Computed values

ScCa2O3 (Immm), silicon interstitial
functional: DFT (r2SCAN)
remark: with the framework broken
binding energy of one added Si atom: -4.08 eV

A15 Nb3Si
functional: DFT (r2SCAN)
density: 7.69 g/cm³
energy above competing phases: 84 meV/atom
cohesive energy: 6.40 eV/atom
states at Fermi level: 1.30 per eV per atom
lab value: Nb3Si (Ti3P type, P42/n): density 7.52 g/cm³ (from lattice parameters)

perovskite NiGdO3 (Pnma), (121) surface
functional: RPBE
adsorption energy of O by RPBE: 2.31 eV
adsorption energy of Cl by RPBE: 0.16 eV
adsorption energy of O less that of Cl by RPBE: 2.15 eV

Y2Pt2O7 (Fd-3m)
functional: r2SCAN+rVV10
bulk modulus: 217 GPa

SnHgCu2Te4 (I-42m)
functional: HSE06+D3
formation energy: -0.19 eV per atom

MgCu2SiSe2S2 (C2)
functional: r2SCAN+rVV10
density: 4.18 g/cm³
energy above competing phases: 27 meV/atom
cohesive energy: 4.03 eV/atom

BaCu8P4 (I4/m), element: P
functional: r2SCAN, with a core hole
mean P 2p3/2 binding energy with a core hole: 128.42 eV
range of the P 2p3/2 binding energies over the sites: 0.00 eV

Zr8N5 (P-4m2), dilute Ru solute
functional: DFT (r2SCAN)
heat of solution of Ru: 1.46 eV
heat of solution of Ru at saturation: 2.66 eV
change of volume by one atom of Ru: -6.9 Å³

CuHg2BSe4 (I-42m)
functional: r2SCAN+rVV10
volume: 22.3 Å³ per atom

Ti6Bi7PrO24 (P1)
functional: DFT (r2SCAN)
remark: 4f moments left out
net magnetic moment: 0.00 μB per atom

chalcopyrite MgSiSb2, (102) surface
functional: r2SCAN+rVV10
remark: perhaps lowered by a distortion
surface energy: 0.68 J/m²

ordered Ta0.5Nb0.5Al3 (P4/mmm)
functional: DFT (r2SCAN)
formation energy: -0.43 eV per atom

SrBiO3 (R3)
functional: DFT (r2SCAN)
calculated band gap: 2.10 eV

Be8RuMg7Si16P32 (P1)
functional: hybrid DFT (HSE06)
calculated band gap: 0.90 eV

Ni5Fe4 (P4/mmm), (100) surface
functional: DFT (r2SCAN)
work function: 4.34 eV

Ag2O3 (Fdd2)
functional: an optimally tuned hybrid (PBE-based)
tuned share of exact exchange at short range: 10.8 %
spread of the Wannier function that it's tuned on: 1.00 Å²